- MgSnTe$_{4}$Tl$_{2}$ (I-42m): G0W0 from r²SCAN (with r²SCAN's spin-orbit coupling added) calculated E$_{g}$^dir (G0W0+SOC) 1.19 eV, calculated E$_{g}$,dir − E$_{g}$ (G0W0+SOC) 0.03 eV
- Al$_{2}$BeN$_{4}$Si (Pmn2$_{1}$): G0W0 from r²SCAN calculated E$_{g}$^dir (G0W0+SOC) 7.27 eV, calculated E$_{g}$,dir − E$_{g}$ (G0W0+SOC) 0.02 eV
- wurtzite AlN (P63mc): G0W0 from r²SCAN calculated E$_{g}$^dir (G0W0+SOC) 6.40 eV, calculated E$_{g}$,dir − E$_{g}$ (G0W0+SOC) 0.00 eV
- KSbSr (P4/nmm): G0W0 from r²SCAN (with r²SCAN's spin-orbit coupling added) calculated E$_{g}$^dir (G0W0+SOC) 2.24 eV, calculated E$_{g}$,dir − E$_{g}$ (G0W0+SOC) 0.03 eV
- BaHgIn$_{2}$Te$_{4}$ (P4/nbm): G0W0 from r²SCAN (with r²SCAN's spin-orbit coupling added) calculated E$_{g}$^dir (G0W0+SOC) 0.91 eV, calculated E$_{g}$,dir − E$_{g}$ (G0W0+SOC) 0.00 eV
- α-bismuth oxide: G0W0 from r²SCAN (with r²SCAN's spin-orbit coupling added) calculated E$_{g}$^dir (G0W0+SOC) 3.38 eV, calculated E$_{g}$,dir − E$_{g}$ (G0W0+SOC) 0.14 eV
- V2O5 (C2/m): G0W0 from r²SCAN calculated E$_{g}$^dir (G0W0+SOC) 3.29 eV, calculated E$_{g}$,dir − E$_{g}$ (G0W0+SOC) 0.14 eV
- bismuth zinc titanate (P2): G0W0 from r²SCAN (with r²SCAN's spin-orbit coupling added) calculated E$_{g}$^dir (G0W0+SOC) 4.85 eV, calculated E$_{g}$,dir − E$_{g}$ (G0W0+SOC) 0.36 eV